{"formula": "Au7ZnIn2Sb2", "sg": "Fmmm", "case": "Ni substituting for Au (6-fold site), 1 in 14", "xc": "r²SCAN", "lattice constant a [Å]": 5.587, "lattice constant b [Å]": 5.588, "lattice constant c [Å]": 33.08, "mean distance from the doped site to its 6 nearest neighbours [Å]": 2.698, "change in volume per atom [%]": -1.954}
{"formula": "Zr4SnSe10", "case": "Sc substituting for Zr (site 1 of 2) in a sheet, 25% Sc", "xc": "r²SCAN", "lattice constant a [Å]": 3.773, "lattice constant b [Å]": 32.96, "height between the outermost atoms [Å]": 3.612, "mean distance from the doped site to its 6 nearest neighbours [Å]": 2.713, "change in area per atom [%]": -1.710}
{"formula": "ordered Hf₀.₆Zr₀.₄S₁.₆Te₀.₄", "case": "atomically thin sheet", "xc": "r²SCAN", "lattice constant a [Å]": 3.734, "lattice constant b [Å]": 16.21, "height between the outermost atoms [Å]": 4.047}
{"formula": "CaGeO₃ perovskite", "sg": "Pnma, no. 62", "case": "vanadium-for-Ge substitution, 1 in 8", "xc": "HSE06", "lattice constant a [Å]": 5.301, "lattice constant b [Å]": 7.430, "lattice constant c [Å]": 5.268, "mean distance from the doped site to its 6 nearest neighbours [Å]": 1.919, "change in volume per atom [%]": 0.469}
{"formula": "rhombohedral RuNi₄Si₁₀", "sg": "R-3m, no. 166", "xc": "PBEsol", "lattice constant a [Å]": 3.826, "lattice constant c [Å]": 47.42}
{"formula": "tetragonal TiAgCuAl₉", "sg": "P4mm, no. 99", "xc": "r²SCAN", "lattice constant a [Å]": 3.917, "lattice constant c [Å]": 12.21}
{"formula": "Mg8LaZn4", "sg": "I4/mmm", "xc": "PBEsol", "lattice constant a [Å]": 9.712, "lattice constant c [Å]": 5.510}
{"formula": "TiMnFe2Ir2Al2", "sg": "P-4m2", "case": "Ni substituting for Fe, 1 in 8", "xc": "PBEsol", "lattice constant a [Å]": 4.156, "lattice constant c [Å]": 5.876, "mean distance from the doped site to its 14 nearest neighbours [Å]": 2.720, "change in volume per atom [%]": 0.436}
{"formula": "Cu2HgSiSTe3", "sg": "Cm", "xc": "r²SCAN", "lattice constant a [Å]": 8.463, "lattice constant b [Å]": 8.514, "lattice constant c [Å]": 7.037}
{"formula": "CrHfAs2", "sg": "P-3m1", "case": "Mo substituting for Hf, 1 in 8", "xc": "r²SCAN", "lattice constant a [Å]": 3.691, "lattice constant c [Å]": 6.180, "mean distance from the doped site to its 8 nearest neighbours [Å]": 2.763, "change in volume per atom [%]": -1.417}
{"formula": "tetragonal Al₂PBi", "sg": "I-42d, no. 122", "case": "O-for-P substitution (OP), 1 in 8", "xc": "r²SCAN", "lattice constant a [Å]": 5.879, "lattice constant c [Å]": 11.46, "mean distance from the doped site to its 4 nearest neighbours [Å]": 2.059, "change in volume per atom [%]": -3.290}
{"formula": "tetragonal MgY₃Ir₂", "sg": "P4/mmm, no. 123", "xc": "r²SCAN", "lattice constant a [Å]": 3.491, "lattice constant c [Å]": 11.09, "density [g/cm³]": 8.299, "mean distance to the nearest neighbour [Å]": 3.005, "shortest distance between two atoms [Å]": 2.917}
{"formula": "Y8Ge5Sn", "sg": "I-4", "case": "Sb substituting for Ge (site 1 of 2), 1 in 10", "xc": "r²SCAN", "lattice constant a [Å]": 8.991, "lattice constant c [Å]": 8.894, "mean distance from the doped site to its 8 nearest neighbours [Å]": 3.163, "change in volume per atom [%]": 1.039}
{"formula": "tetragonal Co₃Ga₂", "sg": "P4/mmm, no. 123", "xc": "PBEsol", "lattice constant a [Å]": 2.802, "lattice constant c [Å]": 14.38, "density [g/cm³]": 9.300, "mean distance to the nearest neighbour [Å]": 2.441, "shortest distance between two atoms [Å]": 2.418}
{"formula": "orthorhombic ordered Hg₀.₅Zn₀.₅S", "sg": "Pmc2₁, no. 26", "case": "Al-for-Zn substitution (AlZn), 1 in 8", "xc": "r²SCAN", "lattice constant a [Å]": 3.942, "lattice constant b [Å]": 6.997, "lattice constant c [Å]": 6.618, "mean distance from the doped site to its 4 nearest neighbours [Å]": 2.284, "change in volume per atom [%]": 1.194}
{"formula": "orthorhombic InAlBSb₃", "sg": "Imm2, no. 44", "xc": "r²SCAN", "lattice constant a [Å]": 4.182, "lattice constant b [Å]": 4.200, "lattice constant c [Å]": 18.57}